First-principles data

We ran PET-OMAD-S (machine-learned potential) on orthorhombic ordered Si$_{0.5}$Sn$_{0.5}$ (space group Imm2) and found that its G$_{H}$ is 23.65 GPa, its Young's modulus E in the Hill approximation is 61.78 GPa, its ν (Hill average) is 0.306, its empirically estimated Vickers hardness is 3.571 GPa, its longitudinal acoustic velocity (polycrystalline average) is 4.433 km/s and its polycrystalline transverse sound velocity is 2.344 km/s. We ran DFT (PBEsol) on a nanosheet of PbBi$_{2}$Te$_{4}$ and found that its electron affinity is 4.55 eV. We ran PET-OMat-S (machine-learned potential) on orthorhombic ordered RbSnCl$_{1.5}$I$_{1.5}$ (space group Pmmm) and found that its mean atomic volume is 42.3 Å³ per atom. We ran SevenNet-l3i5 (machine-learned potential) on trigonal Sn$_{4}$PbGe$_{3}$ (space group P3m1) and found that its elastic modulus C$_{44}$ is 9.08 GPa. When rhombohedral Ti$_{8}$C$_{5}$ (space group R-3m) is calculated with revPBE, the electronic density of states near the Fermi level (within about 0.4 eV) is 0.504 states/eV per atom. We ran DFT-LDA on Zn3SeTe2 (space group I-4m2) and found that its mean atomic volume is 25.2 Å³ per atom. We ran DFT-LDA on Sn2SSe (space group R-3m) (at 2 GPa) and found that its mean atomic volume is 23.6 Å³ per atom. When trigonal W$_{2}$C (ditungsten carbide) (space group P-31m) (+2.4% biaxial strain in the (10-10) plane) is calculated with DFT (PBE), the electronic density of states near the Fermi level (within about 0.2 eV) is 0.614 states/eV per atom.